Simulation summary

Ta₅W₃ (space group P4/mmm, no. 123) by r²SCAN => small-sphere absorption in water over the 400–700 nm range 13 μm²/μm³, small-sphere absorption in water over the 700–1350 nm range 5.8 μm²/μm³
Mn₂Ni₃P (space group R3̄m, no. 166) by r²SCAN => small-sphere absorption in water over the 400–700 nm range 14 μm²/μm³, small-sphere absorption in water over the 700–1350 nm range 4.4 μm²/μm³
lanthanum monotelluride (LaTe) (space group P6₃/mmc, no. 194) by r2SCAN+rVV10 => small-sphere absorption in water over the 400–700 nm range 13 μm²/μm³, small-sphere absorption in water over the 700–1350 nm range 11 μm²/μm³
La3Au7Si4 (space group C2/m) by r²SCAN => small-sphere absorption in water over the 400–700 nm range 16 μm²/μm³, small-sphere absorption in water over the 700–1350 nm range 4.8 μm²/μm³
Pt2CuSn (space group I4/mmm) by r²SCAN => small-sphere absorption in water over the 400–700 nm range 17 μm²/μm³, small-sphere absorption in water over the 700–1350 nm range 6.5 μm²/μm³
TiPd₄Zn₂Sn (space group P4/mmm, no. 123) by r²SCAN => small-sphere absorption in water over the 400–700 nm range 16 μm²/μm³, small-sphere absorption in water over the 700–1350 nm range 5.8 μm²/μm³
ScPd₆Au₂ (space group P4₂/mnm, no. 136) by r²SCAN => small-sphere absorption in water over the 400–700 nm range 15 μm²/μm³, small-sphere absorption in water over the 700–1350 nm range 5.6 μm²/μm³
Y₂RuIr₃Si₄ (space group P4̄m2, no. 115) by r²SCAN => small-sphere absorption in water over the 400–700 nm range 17 μm²/μm³, small-sphere absorption in water over the 700–1350 nm range 7.1 μm²/μm³
BaPdPtBi₂ (space group P2₁/m, no. 11) by r2SCAN+rVV10 => small-sphere absorption in water over the 400–700 nm range 22 μm²/μm³, small-sphere absorption in water over the 700–1350 nm range 7.6 μm²/μm³
SrCo₄Si₆ (space group I4̄2m, no. 121) by r²SCAN => small-sphere absorption in water over the 400–700 nm range 8.3 μm²/μm³, small-sphere absorption in water over the 700–1350 nm range 2.8 μm²/μm³
Sc₂Zn₃Ga₂ (space group C2/m, no. 12) by r²SCAN => small-sphere absorption in water over the 400–700 nm range 14 μm²/μm³, small-sphere absorption in water over the 700–1350 nm range 5.8 μm²/μm³
Sr₂Ga₃ (space group Fdd2, no. 43) by r²SCAN => small-sphere absorption in water over the 400–700 nm range 18 μm²/μm³, small-sphere absorption in water over the 700–1350 nm range 5.0 μm²/μm³
BaIr₃Ge₂ (space group P6/mmm, no. 191) by r²SCAN => small-sphere absorption in water over the 400–700 nm range 22 μm²/μm³, small-sphere absorption in water over the 700–1350 nm range 4.1 μm²/μm³
nickel digermanide (NiGe₂) (space group C2/m, no. 12) by r²SCAN => small-sphere absorption in water over the 400–700 nm range 10 μm²/μm³, small-sphere absorption in water over the 700–1350 nm range 3.9 μm²/μm³
Ca₃Pt (space group Pnma, no. 62) by r²SCAN => small-sphere absorption in water over the 400–700 nm range 45 μm²/μm³, small-sphere absorption in water over the 700–1350 nm range 7.7 μm²/μm³
HfNiB₄ (space group Pbam, no. 55) by r²SCAN => small-sphere absorption in water over the 400–700 nm range 15 μm²/μm³, small-sphere absorption in water over the 700–1350 nm range 6.4 μm²/μm³